DFT results

Within DFT (LDA), B3N2P in I-4m2, #119 (cell parameters taken from B3N2As) (remark: doubtful) is found to have a hole mass (harmonic mean over directions) of 0.302 m_e.
Within WC, KAsS2 in R-3m, #166 (remark: doubtful) is found to have a hole mass (harmonic mean over directions) of 1.023 m_e.
Within DFT-PBEsol, B2NP in P-4m2, #115 ((001)-plane biaxial strain: -1%) is found to have a hole mass (harmonic mean over directions) of 0.287 m_e, a shear modulus (Hill average) of 218.3 GPa, a Young's modulus (Hill average) of 507.2 GPa, an elastic constant C11 of 553.5 GPa and an elastic constant C12 of 56.90 GPa.
When unstrained SiC (3C, F-43m) is measured, the hole mass is 0.45 m_e. Within PBE+D3(BJ), 3C-SiC in F-43m (+1% biaxial strain in the (001) plane, other dimensions held) is found to have a hole mass (harmonic mean over directions) of 0.496 m_e, an energy relative to the unstrained cell of 3.338 meV/atom and a mean in-plane stress, positive in tension of 5.107 GPa.
rutile SnO2 (under biaxial strain of -1.5% in the (001) plane, other dimensions fixed) was studied in MS2, where its hole mass (harmonic mean over directions) equals 1.392 m_e.
Within WC, wurtzite BP in P63mc (at 8 GPa) is found to have a hole mass (harmonic mean over directions) of 0.370 m_e.
Within DFT-r2SCAN, ScAl2N3 in I-4m2, #119 (remark: doubtful) is found to have a hole mass (harmonic mean over directions) of 1.759 m_e.
Within DFT-PBEsol, InAlP2 in P3m1, #156 ((0001)-plane biaxial strain: -1.6%) is found to have a hole mass (harmonic mean over directions) of 0.296 m_e, a shear modulus (Hill average) of 37.06 GPa, a Young's modulus (Hill average) of 96.77 GPa, an elastic constant C11 of 137.3 GPa and an elastic constant C12 of 61.74 GPa.